Formula, Case, Functional, Remark, Result
"fluorine incorporated interstitially at the coincidence phase boundary between Si-terminated, (111)-oriented CoSi2 and (0001)-oriented ruthenium", "area per solute 0.86 nm², surface cell ratio 7:13, relative rotation 5.2°, residual Ru strain 2% / 2%", r2SCAN meta-GGA, "not checked against measurements; an idealized interface, with no sites tried inside the Ru", "segregation energy from its most stable form, which pushes one Co off its site into an interstice, in bulk CoSi2 (negative if bound) (most stable site) -0.42 eV"
the reaction NH3* + F* → NH2* + HF* on Mo(321) precovered with 10.8 F per nm², 1.11 nm² cell, harmonic transition-state theory on RPBE//rev-vdW-DF2, -, "log10 k_b (s⁻¹ per site, unit coverages) at 300 °C 6.7"